gaseous GeMe3(CH2tBu), name: trimethyl(neopentyl)germane by ωB97X-D3(BJ) -> zero-point energy 7.116 eV
gaseous Ti(NEt2), name: (diethylamido)titanium by ωB97X-D3(BJ) (remark: a ground state's spin is unsure) -> zero-point energy 3.765 eV
gaseous AlMe(nPr)⁺, singlet, cation of: methyl(propyl)aluminium by ωB97X-D3(BJ) -> zero-point energy 3.515 eV
gaseous B2H6⁻, doublet, rearranged, anion of: diborane by ωB97X-D3(BJ) (remark: the ion is at best metastable) -> zero-point energy 1.477 eV, harmonic frequency of the softest vibrational mode 222 cm⁻¹, highest harmonic vibrational frequency 2494 cm⁻¹
gaseous ZrCl(OMe)2⁺, singlet, cation of: chlorodimethoxozirconium by ωB97X-D3(BJ) -> zero-point energy 2.332 eV
gaseous GeMe3(NC4H8)⁺, doublet, cation of: trimethyl(pyrrolidino)germane by ωB97X-D3(BJ) -> zero-point energy 6.259 eV
gaseous ZrCl3(OEt), name: trichloro(ethoxo)zirconium by ωB97X-D3(BJ) -> zero-point energy 2.029 eV
gaseous Cu(allyl)2⁻, singlet, rearranged, anion of: bis(allyl)copper by ωB97X-D3(BJ) -> zero-point energy 3.713 eV